With LAK, we obtain for orthorhombic HfVNi$_{2}$Ge$_{2}$ [Pmm2] (1:1 superlattice) a calculated energy band gap of 0.00 eV.

Calculations on tetragonal CeZrS$_{4}$ [P4/mmm] (1:1 superlattice) with DFT-HSE06 yield a calculated energy band gap of 0.79 eV.

With DFT-PBEsol, we obtain for tetragonal HfZrNi$_{2}$Si$_{4}$ [P4mm] a calculated energy band gap of 0.00 eV.

With DFT-HSE06, we obtain for anti-CdI2-type Ti2O [P-3m1] a calculated energy band gap of 0.00 eV.

Calculations on monoclinic Pt$_{2}$Ge$_{2}$TeSe [P2$_{1}$] (2:2 superlattice) with DFT-r2SCAN yield a calculated energy band gap of 0.26 eV.

With sX-LDA, we obtain for triclinic ordered Ba0.5Ca0.5Se0.25S0.25Te0.5 [P-1, #2] (superlattice period 2 + 2) a calculated energy band gap of 1.84 eV.

With DFT-HSE06, we obtain for CaSn2Se3 [P-3m1] a calculated energy band gap of 0.70 eV.

With DFT (LDA), we obtain for Nd2InAl [P4/mmm] a calculated energy band gap of 0.00 eV.